DFT results

Crystal & Symmetry & System & Theory & Remark & Result \\
\hline
Nb2Ta6Ti & P-3m1, no. 164 & - & rev-vdW-DF2 & - & density of states within about 0.2 eV of the Fermi level 1.395 states/eV per atom \\
(11-20)-oriented GaZnSr surface & P63/mmc, no. 194 & 4.5 Å thick layer & DFT (PBEsol) & doubtful & density of states within about 0.2 eV of the Fermi level 0.864 states/eV per atom \\
(1 0 0)-oriented Mo2WTa3 surface & Cmmm, no. 65 & 6.9 Å thick layer & DFT (PBEsol) & doubtful & density of states within about 0.2 eV of the Fermi level 1.125 states/eV per atom \\
BaYPd2Ga2 & P-3m1 & - & DFT (PBEsol) & - & density of states within about 0.2 eV of the Fermi level 0.710 states/eV per atom \\
Sc5Cu4Al & P4/mmm & (101) surface, 12.6 Å film & r2SCAN+D3(BJ)-ATM & doubtful & density of states within about 0.2 eV of the Fermi level 0.720 states/eV per atom \\
Co3PtNi2 & P3m1 & (11-20) surface, 6.4 Å film & HSEsol & doubtful: the run may have ended in a false, metastable or unconverged electronic or spin state & density of states within about 0.2 eV of the Fermi level 0.169 states/eV per atom; spin polarisation near the Fermi level 34.26 % \\
(11-20)-oriented CrMoC surface & P3m1, no. 156 & 4.4 Å thick layer & hybrid DFT (HSE06) & - & density of states within about 0.2 eV of the Fermi level 0.521 states/eV per atom \\
(0 1 0)-oriented NiIrY2 surface & Amm2, no. 38 & 11.6 Å thick layer & HSE12 & - & density of states within about 0.2 eV of the Fermi level 0.437 states/eV per atom \\